DFT results

## monoclinic HfO₂, Ti-for-Hf substitution (Ti_Hf), charge +1, spin 1/2, about C1 symmetry, nucleus: O with 3 Hf at 2.03 to 2.18 Å, 2.76 Å from the atom with the most spin
PBEsol on HSE06 geometries results
remark: the sign means little, as η is near 1
nuclear quadrupole coupling constant of ¹⁷O: -1.22 MHz

## alpha-quartz SiO2 (space group P3221), Ge on Si's site next to interstitial O, charge +1, spin 1/2, about C1 symmetry, nucleus: O with 1 O at 1.31 Å and 1 Ge at 1.93 Å, part of the defect and with the most spin
r2SCAN on HSE06 geometries results
remark: the sign means little, as η is near 1
nuclear quadrupole coupling constant of ¹⁷O: -13.7 MHz